Formula	Symmetry	Method	Remark	Energy of mixing ΔE_mix (reference states: V2MnRu3 and V2MnIr3, both in space group P4/mmm) [meV atom⁻¹]
V2MnIr2Ru	I4mm	WC	doubtful: it includes the strain energy of another functional's geometry	-3.720